DFT results

| crystal | symmetry | functional | bulk elastic modulus [GPa] |
|---|---|---|---|
| V2WMo2 | R-3m | MACE-MPA-0 (machine-learned potential) | 282 |